Within HSE06 hybrid DFT, BiInO₄ (space group Cmcm) is found to have a calculated Eg of 1.62 eV.